First-principles data

PBEsol + Landauer transport gives Si substituting for Al at the Σ3 (112)[1-10] symmetric tilt grain boundary in L12 Al3Sc (solute coverage of 0.61 nm⁻²) (remark: the same calculation in r2SCAN missed its lab check on pure metals' clean boundaries; may not be converged) an increase in resistance-area product over the clean boundary of -0.010 fΩ m², an area-specific resistance of 1.73 fΩ m², a 1 − T̄ (T̄ = mean electron transmission probability) of 49.4 % and a Landauer conductance per unit cross-sectional area of 0.2856 ×10¹⁵ S/m².
r2SCAN+rVV10 gives a free-standing (001) film of 6 cation layers cut from polar orthorhombic (Pca21) HfO2 (polar axis c, with 1 H2O taken up on each face per 26 Å² cell, faces named by its polarization as cut) (remark: not checked against measurements; the film left that phase as it relaxed, and what it became depends on the search; sensitive to the arrangement of H) a vacuum level difference between the polar faces (positive minus negative) of 0.00 eV.
PBEsol ΔSCF on r2SCAN+rVV10 geometries gives a surface O atom (bonded to H and 2 Al, and to Mo of the adsorbate; level with the adsorbate-free surface's top heavy atom) beside the adsorbed product of the step O-H* + O-MoF5* → (O)2MoF4* + HF (earlier: MoF6 binds at O-H and loses F as HF) on hydroxylated α-Al2O3(0001) surface with 15.3 bridging OH groups per nm² (adsorbed at an areal density of 0.73/nm²) (remark: its lab check passed, but had no case like this; the product may have lower forms) an O 1s BE (vs. E_vac of the adsorbate-free surface, one-point calibration to experiment) of 536.33 eV and an O 1s chemical shift referenced to the substrate's own O 1s line of 1.99 eV.
HSE06 hybrid DFT predicts that Mg on Hf's site in HfZrO4 (Pc) (an ordered alloy, in its lowest form at each charge) (remark: the supercell may bias an open shell's anisotropy; not checked against measurements) has a (-1/-2) charge transition level above the VBM at -1.5% hydrostatic volume change of 1.109 eV, a (-1/-2) charge transition level above the VBM at +1.5% hydrostatic volume change of 1.066 eV, a thermodynamic transition level ε(-1/-2) relative to the valence band maximum under -2% biaxial strain in the (001) plane of 1.165 eV, a thermodynamic transition level ε(-1/-2) relative to the valence band maximum under +2% biaxial strain in the (001) plane of 1.025 eV, a thermodynamic transition level ε(-1/-2) relative to the valence band maximum, uniaxial stress along [100] giving -1% strain of 1.084 eV and a thermodynamic transition level ε(-1/-2) relative to the valence band maximum, uniaxial stress along [100] giving +1% strain of 1.091 eV.
r2SCAN+rVV10//rev-vdW-DF2 gives the reaction Si2H6* + Cl* → SiH3SiH2* + HCl* on Si-terminated C54-TiSi2(111) precovered with 10.3 Cl per nm² (1.36 nm² cell) (remark: not checked against measurements; the surface itself rearranges; the layer rearranges into a lower form than its reference; an adsorbed state may be short-lived; it may split as it lands; the layer rearranges into a higher form than its reference, and a lower one may exist; the layer has a lower arrangement that the search missed; may include a further rebuilding of the surface) a surface reaction energy ΔE, each adsorbate in its own cell of 0.48 eV.
optB88-vdW//r2SCAN+rVV10 gives the reaction PCl3 → PCl2* + Cl* (opening one of the surface's Si-Si bonds) on Si(100)-2×1:H, with a single H on every dimer atom (1.18 nm² periodic slab model) (remark: r2SCAN+rVV10 missed its lab check on barriers) an Ea from the adsorbed state of 1.52 eV and an ETS − E(separated reactants) of 1.09 eV.
r2SCAN-D4//ωB97X-D3(BJ) gives the gas-phase dissociative electron attachment e⁻ + Co(acac) → Co⁻ + acac (acac: acetylacetonato) (remark: not checked against measurements) a thermochemical onset at 0 K of 2.95 eV.
CCSD(T)//ωB97X-D3(BJ) predicts that the gas-phase dissociative electron attachment e⁻ + AcOH → OAc⁻ + H (parent molecule: acetic acid) (remark: not checked against measurements) has a thermochemical onset at 0 K of 1.42 eV.
r2SCAN-D4/SMD//B3LYP-D4 gives the aqueous cleavage of the Si-N bond of SiF-NH at a corner of the cage Si4(NH)6, whose other corners bear H (a cluster model of silicon nitride) by water (helped by H3PO4) (3 further explicit waters, etchant at 1 mol/L, associative path) (remark: this method missed its lab check; the change with temperature is unreliable; ωB97M-V's Si-N barriers are far below those from measured etch rates) a log₁₀(k_TST/s⁻¹) per bond (80 °C, [etchant] = 1 M) of 8.2 and a log₁₀(k_TST/s⁻¹) per bond (160 °C, [etchant] = 1 M) of 7.4.
HSE06-D3(BJ)//r2SCAN+rVV10 predicts that the etch step (*O)3SiF + H2O(g) → (*O)2SiF(OH) + *OH (H2O breaking the Si-O back bond) on low-cristobalite SiO2(101) surface with 4.9 F per 100 Å² (lateral cell size: 1.63 nm²) has a computed energy gap Eg of the thin slab with its surface states prior to the reaction of 8.23 eV, a vacuum-referenced highest occupied eigenvalue of the slab prior to the step of -10.3 eV, a LUMO level of the slab before the etch step (E_vac = 0) of -2.07 eV, a computed thin-slab band gap including surface states at the transition state of 8.00 eV and a computed thin-slab energy gap with the products still on the surface, taking surface states into account of 8.14 eV.
HSE06+rVV10 on r2SCAN+rVV10 geometries predicts that one Cu atom on free-standing pristine monolayer 1H-MoS2, at 4% biaxial tension (remark: not checked against measurements) has a penetration barrier through the sheet from the landing site of 2.61 eV.
transition-state theory on optB88-vdW//r2SCAN+rVV10 gives HfCl4 adsorbed on a full inhibitor layer of butanethiol (bound by BuSH → C4H9S* + ½ H2; 5.9 per nm²) on clean Mo(110) (1.54 nm² surface unit cell, gas-phase pressure of 10 Pa) (remark: not checked against measurements; with estimated vibrations) a base-10 logarithm of the equilibrium fractional coverage of the intact adsorbate at 250 °C, without reactions of -9.2.
r2SCAN meta-GGA predicts that β-Ga2O3 (C2/m) with W on 2.5% of the Ga sites (9.5×10²⁰ cm⁻³) (periodic array of neutral dopants, site beside 6 O, at the undoped r2SCAN lattice) (remark: not checked against measurements) has a mean lattice strain Δa/a on cell relaxation of 0.261 %, a lattice strain along a if the cell were freed of 0.263 %, a lattice strain along b if the cell were freed of 0.357 %, a lattice strain normal to a and b if the cell were freed of 0.162 %, a linear lattice strain per unit dopant concentration of 2.74 Å³ and a computed strain-induced band-gap shift (dopant lattice strain only) of -0.060 eV.
r2SCAN with HSE06 band edges + a polaron self-interaction correction gives La substituting for Al (LaAl) in w-AlN (remark: less sure for a partly filled d or f shell; the host's gap may be too narrow) a trap level Et − Ev (1+/0) of 0.90 eV and a donor ionization energy (1+/0) of 4.70 eV.
scalar-relativistic r2SCAN predicts that an isolated pair of neutral V and Co atoms (lowest electronic state found) has an energy of the HOMO with the atoms 0.2 Å apart of -2.98 eV, an energy of the HOMO with the atoms 0.25 Å apart of -4.96 eV, an energy of the HOMO with the atoms 0.3 Å apart of -5.48 eV, an energy of the HOMO with the atoms 0.35 Å apart of -5.93 eV, an energy of the HOMO with the atoms 0.4 Å apart of -6.08 eV and an energy of the HOMO with the atoms 0.45 Å apart of -4.67 eV.
r2SCAN+rVV10 with spin–orbit coupling gives V_N–O_B pair in isolated 1L h-BN (remark: the electrons may not be bound; an unsure charge correction; such values missed their lab check) a trap level Et − Ev (1-/2-) of 6.05 eV and a Fermi-level position of the -1/-2 charge-state transition, with the vacuum level as zero of 0.01 eV.
r2SCAN+rVV10 gives Ag_6/ML-WS2 (ML = monolayer) (energetically preferred flat adsorption geometry) (remark: the flat form isn't level) a smallest Ag-Ag separation within the cluster of 2.66 Å, a shortest adsorbate–S(surface) distance of 2.57 Å, a net Bader charge of the cluster of 0.32 e, a net Hirshfeld spin moment of the cluster of 0.0 μB and an E_adh, frozen free-cluster reference (positive = bound) of 2.03 eV.
rev-vdW-DF2 gives the reaction 5 Rh(acac)3(g) + 3 SiHCl3(g) + 21/2 H2(g) → Rh5Si3(s) + 15 CH3CCH(g) + 15 CH2CO(g) + 9 HCl(g) + 15 H2O(g) (acac: acetylacetonate) (remark: this method missed its lab check, putting depositions too far uphill) a ΔEel for the reaction of 47.67 eV, a reaction free energy at 200 °C with each gas at 1 bar of 15.11 eV, a reaction free energy at 300 °C with each gas at 1 bar of 8.83 eV and a reaction free energy at 400 °C with each gas at 1 bar of 2.63 eV.
RPBE predicts that the Σ17 (334)[1-10] symmetric tilt grain boundary in CsCl-type RuAl (remark: not checked against measurements) has a grain-boundary energy, γGB of 1.461 J m-2.
CCSD(T)//ωB97X-D3(BJ) predicts that gas-phase SiF2ClBr fragmenting into SiF2Br and atomic chlorine (remark: not checked against measurements) has a 0 K bond dissociation energy of 4.88 eV.
r2SCAN with spin–orbit coupling gives AlWB MAB phase (remark: not checked against measurements) an areal ballistic conductance for transport normal to the (111) plane of 0.337 ×10¹⁵ S/m² and an average Sharvin conductance per unit area over all plane orientations of 0.292 ×10¹⁵ S/m².
ωB97M-V//r2SCAN+rVV10 predicts that the reaction O-ZnEt* + H2O → O-Zn(OH)* + C2H6 (co-reactant's ligand exchange; following O-H* + ZnEt2 → O-ZnEt* + C2H6; the grafted Zn is bonded to one O and two OH of the surface) on OH-terminated β-Ga2O3(010) with 5.8 terminal OH/nm² plus 5.8 bridging OH/nm² (1.37 nm² simulation cell) (remark: not checked against measurements) has a ΔE_ads before reaction (negative if bound) of -0.78 eV, a reaction energy with both reactants and products at infinite separation of -1.11 eV, a reaction energy for the lowest-energy site found, between separated reactants and separated products of -1.21 eV, an E(adsorbed products) − E(separated reactants), before desorption of -1.37 eV and an E_des of the gaseous product of 0.26 eV.
transition-state theory on optB88-vdW//r2SCAN+rVV10 gives the reaction [C2H5O]* + Ru(EtCp)(dmpd) → dmpd* + [C2H5O]Ru(EtCp) (Ru(EtCp)(dmpd) = (2,4-dimethylpentadienyl)(ethylcyclopentadienyl)ruthenium) at a full inhibitor layer of ethanol (bound by EtOH → C2H5O* + ½ H2; 6.7 per nm²) on bare TiN(100) (1.78 nm² cell, gas at 10 Pa) (remark: not checked against measurements; from a constrained structure, not a true saddle; its electronic state is in doubt; the final products' energy is unknown; with estimated vibrations) a common logarithm of the net per-site reaction rate in s⁻¹ at 150 °C, competition from other reactions ignored of -70.5, a common logarithm of the net per-site reaction rate in s⁻¹ at 250 °C, competition from other reactions ignored of -57.3 and a common logarithm of the net per-site reaction rate in s⁻¹ at 350 °C, competition from other reactions ignored of -48.3.
r2SCAN-D4//PBE0-D3(BJ) predicts that the gas-phase reaction Al(iPr-amd)3 → Al(iPr-amd)2 + iPr-amd (iPr-amd: N,N'-diisopropylacetamidinato) (remark: not checked against measurements) has a ΔH_diss(298 K) of the bond of 442.0 kJ mol⁻¹.
r2SCAN-D4//ωB97X-D3(BJ) gives the gas-phase dissociative ionization e⁻ + SnCl(OMe) → Sn(OMe) + Cl⁺ + 2 e⁻ (remark: not checked against measurements) a thermochemical onset at 0 K of 17.24 eV.
DFT (PBEsol) gives a rhodium film strained to the in-plane lattice constant of bare, titanium-terminated TiN(111) (remark: the same calculation in r2SCAN+rVV10 missed its lab check on wetting; the slab's magnetism may be an artefact) a ΔE per atom for adding monolayer 1 from unstrained bulk metal (< 0 for wetting) of -0.80 eV, an energy per atom to add ML 2, referenced to strain-free bulk metal of 0.97 eV, an energy per atom to add ML 3, referenced to strain-free bulk metal of 0.33 eV, a difference in surface energy between the 1 ML-covered and clean substrate, film atoms referenced to the bulk metal of -1.66 J m-2 and an Eb per atom at 1 ML vs. free atoms (positive = bound) of 7.47 eV.
HSE06 hybrid DFT predicts that La substituting for Si (LaSi) in 4H-SiC (2a site, CN = 4 (C), d_avg = 1.88 Å) (remark: a charge may not be stable; not checked against measurements) has a highest stable defect charge state of 2 e.
r2SCAN-D4//PBE0-D3(BJ) gives the gas-phase reaction W(NEtMe)5 → W(NHMe)(NEtMe)4 + C2H4 (remark: not checked against measurements) a one-step enthalpy of the transition state relative to the reactants at 298 K of 223.5 kJ mol⁻¹.
DFT (PBEsol) predicts that perovskite SrTiO3 with 2 Ta for Ti and 1 Sr vacancy in 4 formula units (lowest arrangement found, stress-free, space group C2, pseudocubic axes a ≤ b ≤ c) (remark: not checked against measurements) has a unit-cell edge length a of 3.906 Å, a lattice constant b of 3.920 Å, a unit-cell edge length c of 3.932 Å, a cell volume per formula unit of 60.19 Å³ and a mean octahedron–anion–octahedron bond angle of 170.3 degrees.
RPBE on r2SCAN geometries predicts that W replacing Ru at the peak of the γ-surface path for a 1/3[1-100] displacement on (0001) in Ru (P63/mmc) (remark: not checked against measurements; the reference site may not be converged) has a segregation energy at the site closest to the fault plane (negative = bound) of -0.083 eV.
r2SCAN-D4//ωB97X-D3(BJ) predicts that the gas-phase electron–OsO2F collision process yielding the OsO2⁺ fragment ion, a neutral F atom and 2 free electrons (remark: not checked against measurements) has a thermochemical onset at 0 K of 15.01 eV.
ωB97X-D3(BJ) predicts that gaseous RuO⁻ (quartet, anion of: ruthenium monoxide) has an interatomic distance d(Ru-O) of 1.705 Å.